compound & symmetry & system & theory & remark & E$_{surf}$ [J m-2] \\
\hline
Hf$_3$Sc(10$\bar{1}$0) & P6$_3$/mmc, #194 & - & r2SCAN & - & 1.8 \\
BaAuGa & P213 & (100) surface & r2SCAN & - & 0.8 \\
Y3Ge6N11 & P4bm & (111) surface & r2SCAN & may be polar & 1.6 \\
AgSnTe2 & P4/mmm & (001) surface & r2SCAN+rVV10 & - & 0.4 \\
Cu$_2$SiSe$_3$(1 0 1) & Cc, #9 & - & r2SCAN+D4 & may be polar & 0.6 \\
zinc-blende FeN & F-43m & (110) surface, no spin & PBEsol & - & 1.7 \\
tantalum monoarsenide(1 0 7) & I4$_1$md, #109 & - & r2SCAN & - & 2.1 \\
SnSc$_2$Te$_4$(4 0 $\bar{1}$) & C2/m, #12 & - & r2SCAN+rVV10 & - & 0.3 \\
SrBON(1 0 $\bar{3}$) & P2$_1$/c, #14 & - & r2SCAN & - & 1.0 \\
Ga8As7P & F-43m & (100) surface & r2SCAN & - & 1.0 \\
Bi$_2$PtZr$_6$(21$\bar{3}$0) & P$\bar{6}$2m, #189 & - & r2SCAN & - & 1.5 \\
Ga$_6$La$_4$O$_{15}$(1 1 0) & Ima2, #46 & - & r2SCAN & perhaps lowered by a distortion & 1.4 \\
SnCa$_3$Te$_4$(0001) & R$\bar{3}$m, #166 & - & r2SCAN & - & 0.3 \\
BiMg$_2$N(10$\bar{1}$7) & R$\bar{3}$m, #166 & - & r2SCAN & - & 0.6 \\
TlSb3S5 & P21/c & (010) surface & r2SCAN+rVV10 & - & 0.3 \\
Sc$_3$LaTe$_6$(1 0 $\bar{1}$) & P2$_1$/m, #11 & - & r2SCAN & - & 0.5 \\
Al$_2$Nb$_5$C$_3$(0001) & R$\bar{3}$m, #166 & - & r2SCAN+rVV10 & - & 2.7 \\
In$_2$Ca$_2$O$_5$(1 4 1) & Pnma, #62 & - & r2SCAN & - & 1.3 \\
In$_3$Hg$_2$Ag$_3$Te$_8$(1 1 0) & P$\bar{4}$, #81 & - & r2SCAN+rVV10 & - & 0.4 \\
AlGa$_3$N$_4$(0 1 0) & Cm, #8 & - & r2SCAN & - & 2.1 \\
PtMgSr(1 0 1) & Pnma, #62 & - & r2SCAN & - & 0.7 \\
AlU(0 4 1) & Cmcm, #63 & - & r2SCAN & - & 1.3 \\
Ni$_2$Sc$_7$Te$_2$(0 1 1) & Imm2, #44 & - & r2SCAN & - & 0.8 \\
PdMg$_6$(1 1 3) & Cmcm, #63 & - & r2SCAN & - & 0.9 \\
Mg3Au2Zn & Cmmm & (010) surface & r2SCAN & - & 0.9 \\
In$_4$Sb$_3$P(3 3 1) & P$\bar{4}$3m, #215 & - & r2SCAN+rVV10 & - & 0.7 \\
Ti$_3$AlNaO$_8$(1 1 0) & Cm, #8 & - & r2SCAN & - & 1.0 \\
ZrVO4 & P2/c & (111) surface & r2SCAN & - & 1.2 \\
SnCdGd(11$\bar{2}$8) & P6$_3$/mmc, #194 & - & r2SCAN & - & 1.0 \\
Zn$_3$Te$_2$Se(1 0 1) & Cc, #9 & - & r2SCAN+rVV10 & - & 0.5 \\
OsTaZr(1 0 0) & Imma, #74 & - & r2SCAN & - & 2.8 \\
Tm2MgGe2 & P4/mbm & (301) surface & r2SCAN & - & 1.4 \\